First-principles data

cubic Nb (110)/orthorhombic OsP2 (101) stack / r2SCAN+rVV10 / shortest distance across: 2.43 Å / interface dipole: -0.133 eV
cubic Cr (100)/orthorhombic KO (010) stack / r2SCAN+rVV10 / shortest distance across: 2.08 Å / interface dipole: 3.11 eV
cubic Cu (110)/orthorhombic SrV2O6 (001) stack / r2SCAN+rVV10 / shortest distance across: 2.00 Å / interface dipole: 0.00969 eV
hexagonal Ti (10-10)/cubic CdTe (110) stack / r2SCAN+rVV10 / shortest distance across: 2.75 Å / interface dipole: -0.266 eV
monoclinic ZrTe3 (10-1)/cubic CaF2 (110) stack / r2SCAN+rVV10 / shortest distance across: 3.01 Å / interface dipole: 0.380 eV
cubic LiGa (110)/tetragonal ZnSnSb2 (100) stack, lattice match 2 / r2SCAN+rVV10 / shortest distance across: 2.56 Å / interface dipole: -0.322 eV
tetragonal Pr2O2Te (102)/tetragonal Si3Ge (110) [diamond structure (100)] stack / r2SCAN+rVV10 / shortest distance across: 1.68 Å / interface dipole: -1.91 eV
cubic Ca (100)/tetragonal CaGeN2 (001) stack / r2SCAN+rVV10 / shortest distance across: 2.23 Å / interface dipole: -0.512 eV
tetragonal MnGa (001)/cubic MgAl2O4 (110) stack, lattice match 2 / r2SCAN+rVV10 / shortest distance across: 2.06 Å
cubic LaS (100)/orthorhombic Bi2SiO5 (110) stack / r2SCAN+rVV10 / shortest distance across: 2.23 Å / interface dipole: -0.0357 eV
tetragonal Sr3SiO5 (110)/orthorhombic Si2N2O (100) stack, lattice match 2 / r2SCAN+rVV10 / shortest distance across: 1.57 Å
Fm-3m Fe3Al(110) on Fd-3m CoAl2O4(110) / r2SCAN+rVV10 / shortest distance across: 1.93 Å / interface dipole: 0.175 eV